According to r²SCAN, TiNbCSi (R3m, #160) has an average volume per atom of 13.6 Å^3/atom.

At the LAK level, GeSb2Se4 (R-3m, #166) shows a mean density of states in a window of roughly ±0.2 eV centred on EF of 0.336 states/eV per atom.

According to SCAN, Sr2TiSnO6 (P4/mmm, #123) (uniaxial strain ∥ [100]: +0.5%) has a calculated minimum direct band gap of 3.414 eV.

At the PBE+SOC level, a 2D sheet of TaMoSe4 (at the lattice parameters of TaMoS4) shows a mean density of states in a window of roughly ±0.2 eV centred on EF of 0.702 states/eV per atom.